C12H18Cd2Cl4N6Te2 in P-1 by r2SCAN+D3(BJ) (remark: doubtful) → hole mass (harmonic mean over directions) 1.601 m_e
Ga5Al3Se5S3 in P3m1, external pressure of 4.5 GPa by TASK → hole mass (harmonic mean over directions) 0.568 m_e
zincblende indium phosphide in F-43m by optB86b-vdW → hole mass (harmonic mean over directions) 0.097 m_e [experiment: hole mass 0.64 m_e (density-of-states)]
tin disulfide in R-3m, external pressure of 1 GPa by rev-vdW-DF2 → hole mass (harmonic mean over directions) 0.733 m_e
S2As2O9 in P21/c, external pressure of 2 GPa by r2SCAN+D3(BJ) (remark: doubtful) → hole mass (harmonic mean over directions) 2.082 m_e
Cs2CrOBr5 in I4mm by BEEF-vdW → hole mass (harmonic mean over directions) 1.290 m_e, largest spin moment on one atom 1.177 μB
rubidium silver thallium fluoride (Rb2AgTlF6) in C2/m, -1% uniaxial strain parallel to [100] by DFT (PBEsol) (remark: doubtful) → hole mass (harmonic mean over directions) 1.762 m_e
Bi2S2Se in R-3m by rev-vdW-DF2 → hole mass (harmonic mean over directions) 0.412 m_e, shear modulus (Hill average) 21.77 GPa, Young's modulus (Hill average) 54.06 GPa, elastic constant C11 86.40 GPa, elastic constant C12 26.06 GPa